DFT results

Task: estimate the DFT-r2SCAN result for Pd5Ag7 intermetallic (C2/m, no. 12).
Answer: calculated VBM–CBM gap 0.00 eV

Task: estimate the optB86b-vdW result for a v_Ca^0 center (site 2 of 4) in Ca7 Ge1 N2 Sn2 (Cmmm, no. 65) (24-atom cell, chemical potentials of the pure elements) (remark: doubtful: it includes the strain energy of another functional's geometry).
Answer: energy of formation 2.75 eV

Q: What does DFT-PBEsol give for Zr2AgIn intermetallic (P4/mmm, no. 123)?
A: The formation energy per atom is -0.25 eV per atom.

Task: estimate the r2SCAN+D3(BJ)-ATM result for a neutral Ge-on-P antisite in NaGeP (P3m1) (72-atom cell).
Answer: net spin magnetisation per cell 1 μB and max. atomic spin moment m_s 0.127 μB

Task: estimate the DFT-PBEsol result for WAlGe (tungsten aluminum germanide) (I4mm, no. 107).
Answer: DOS near E_F (about ±0.4 eV) 0.457 states/eV per atom and energy of mixing ΔE_mix (reference states: WGe2 and WAl2, both in space group I4/mmm) -95.50 meV/atom

Q: What does optB88-vdW give for an atomically thin sheet of Ag2CrBr6 (silver chromium bromide) (R-3, no. 148) (1 layer thick)?
A: The DOS near E_F (about ±0.2 eV) is 1.071 states/eV per atom, the degree of spin polarisation around E_F is 17.07 % and the max. atomic spin moment m_s is 2.882 μB.

Q: What does r2SCAN+D3(BJ)-ATM give for Ge2 Nb1 O6 Y1(0 1 0) surface (Amm2, no. 38) (9.3 Å thick film)?
A: The electron affinity (EA) is 3.25 eV.

Q: What does HLE16 give for Al2 As4 In3 Sb1 (Imm2, no. 44) (remark: doubtful)?
A: The harmonic mean of the directional hole effective masses is 0.118 m_0.

Q: What does DFT-HSE06 give for the (1 0 1) facet of YHfNi intermetallic (P4/nmm, no. 129) (14.6 Å thick film)?
A: The work function is 2.78 eV.

Q: What does DFT-PBEsol give for CoV2S4 (cobalt vanadium sulfide) (C2/m, no. 12)?
A: The incompressibility is 132 GPa.

Task: estimate the DFT-r2SCAN result for Ag substituting for Mn in MnZn2WO6 (R3) (1 in 4) (remark: not the ground state).
Answer: net spin magnetisation per cell 14 μB and max. atomic spin moment m_s 4.004 μB

Q: What does DFT (LDA) give for Ca substituting for Tl (4-fold site) in Tl4ZrS4 (C2/m) (1 in 12) (remark: doubtful: it includes the strain energy of another functional's geometry)?
A: The substitution energy is -2.11 eV.

Task: estimate the DFT-HSE06 result for a B_Ga center in Ga2 S2 Te1 (I41md, no. 109) (1 out of 12).
Answer: calculated maximum bandgap in the neighbourhood of the Fermi energy 2.870 eV and calculated highest occupied to lowest unoccupied eigenvalue gap 2.870 eV

Q: What does DFT-r2SCAN give for Al substituting for C (site 1 of 3) in Cu2C3S3 (P-1) (1 in 12)?
A: The substitution energy is 0.37 eV.

Task: estimate the DFT-PBEsol result for a neutral W vacancy (site 1 of 2) in W2TiSi2C5 (P3m1) (40-atom cell, from the pure elements).
Answer: energy of formation 2.57 eV

Task: estimate the DFT-PBEsol result for Sr4Bi2S (I4/mmm).
Answer: formation energy per atom -1.23 eV per atom

Q: What does DFT-r2SCAN give for an As_Se center (next to 1 Cu, 2 Mn and 1 Rh) in CuMnRhSe4 (copper manganese rhodium selenide) (Imma, no. 74) (1 out of 16) (remark: not the ground state)?
A: The lattice parameter along the a axis is 7.227 Å, the lattice parameter b is 7.403 Å, the c lattice constant is 10.31 Å, the average bond length at the dopant site (4 nearest neighbors) is 2.453 Å and the change in average atomic volume is -0.482 %.

Q: What does HISS give for the (11-20) facet of ZrNb3C3 (zirconium niobium carbide) (R3m, no. 160) (4.7 Å thick film)?
A: The work function is 3.37 eV.

Q: What does DFT-r2SCAN give for the (110) surface of Ti3TaRu2 (P4/mmm) (8.6 Å film)?
A: The work function is 4.44 eV.

Task: estimate the DFT-HSE06 result for a Bi_Te center (next to 4 Ge and 2 Sn) in Ge3 Se4 Sn3 Te2 (Cm, no. 8) (1 out of 6) (remark: doubtful: the k-points may have missed a band edge, or a crossing of bands).
Answer: calculated maximum bandgap in the neighbourhood of the Fermi energy 0.369 eV

Task: estimate the r2SCAN+rVV10 result for a v_Sn^0 center in Mg2HfSnO6 (magnesium hafnium tin oxide) (R3, no. 146) (simulation box of 40 atoms).
Answer: net spin magnetisation per cell 4 μB and max. atomic spin moment m_s 0.732 μB

Q: What does DFT-HSE06 give for Cd1 Pb2 Se1 Te2(1 1 0) surface (C2/m, no. 12) (8.3 Å thick film)?
A: The surface energy is 0.14 J m-2.

Q: What does DFT-r2SCAN give for a v_Ti^0 center (site 2 of 3) in Ti5Pt4Pd intermetallic (P4/mmm, no. 123) (simulation box of 40 atoms)?
A: The average nearest-neighbor outward relaxation at the defect site is -0.045 Å and the maximum atomic displacement in the host lattice is 0.135 Å.

Task: estimate the DFT-PBEsol result for a Bi_Sn center in HfSnPt2S8 (hafnium tin platinum sulfide) (Cm, no. 8) (1 out of 4).
Answer: net spin magnetisation per cell 1 μB and max. atomic spin moment m_s 0.177 μB

Q: What does N12 give for a Ti_Ni center in L12 Ni3Fe (Pm-3m, no. 221) (1 out of 24) (remark: doubtful)?
A: The DOS near E_F (about ±0.4 eV) is 1.026 states/eV per atom, the degree of spin polarisation around E_F is -58.02 %, the net spin magnetisation per cell is 32.89 μB and the max. atomic spin moment m_s is 2.725 μB.

Q: What does BEEF-vdW give for a H_i^0 center in TiNbMo6 intermetallic (Amm2, no. 38) (32-atom cell, chemical potentials of the pure elements) (remark: doubtful: it includes the strain energy of another functional's geometry)?
A: The energy of formation is 0.36 eV.

Q: What does DFT-HSE06 give for the (0 0 1) facet of LaIrIn2 intermetallic (Cmcm, no. 63) (12.2 Å thick film)?
A: The work function is 3.79 eV.

Q: What does DFT (LDA) give for the (110) surface of InBN2 (I-42d) (7.9 Å film) (remark: doubtful: it includes the strain energy of another functional's geometry)?
A: The surface energy is 1.55 J m-2.

Q: What does DFT-HSE06 give for Ag1 Cu1 Hg1 S4 Si1 (I-4, no. 82)?
A: The calculated minimum direct energy gap is 1.492 eV.

Q: What does SCAN+rVV10 give for a Sc_Y^0 center (site 2 of 2) in Y3Sc4N7 (yttrium scandium nitride) (R-3m, no. 166) (42-atom cell, chemical potentials of the pure elements) (remark: doubtful: it includes the strain energy of another functional's geometry)?
A: The energy of formation is -0.35 eV.

Q: What does GW (G₀W₀@HSE06) give for Ge2 Hf1 N8 Si3 (R-3m, no. 166)?
A: The calculated maximum bandgap in the neighbourhood of the Fermi energy is 2.680 eV and the calculated highest occupied to lowest unoccupied eigenvalue gap is 2.680 eV.

Task: estimate the vdW-DF-C09 result for Au substituting for Ni in La2Ni2Ga (P4/mbm) (1 in 12) (remark: doubtful: it includes the strain energy of another functional's geometry).
Answer: substitution energy -0.47 eV